Computed values

Formula; Space group; Method; Result
TiMo(PO4)3; R3c; HSE06; maximum absolute local magnetic moment on Mo (atomic-sphere integration) 0.54 μ_B
Rb3CaV2O8; C2/m; HSE06; maximum absolute local magnetic moment on O (atomic-sphere integration) 0.41 μ_B